AlB2-type TaB₂ in P6/mmm, #191 (+3% (101̄0) biaxial strain, out-of-plane dimension fixed) was studied in DFT (r2SCAN), where its electronic DOS in a window of about ±0.2 eV centered on the Fermi energy equals 0.359 states/eV per atom, its average Fermi velocity equals 8.411 10⁵ m/s, its strain energy per atom equals 35.30 meV per atom and its average in-plane normal stress (+ tensile, − compressive) equals 19.24 GPa. tetragonal TaPt₆Ge in P4/mmm, #123 was studied in DFT (PBEsol), where its electronic DOS in a window of about ±0.2 eV centered on the Fermi energy equals 0.632 states/eV per atom, its arithmetic mean of the Voigt and Reuss shear moduli equals 71.68 GPa, its VRH Young's modulus equals 196.3 GPa, its C11 equals 345.3 GPa, its C12 equals 212.8 GPa and its C13 equals 200.4 GPa.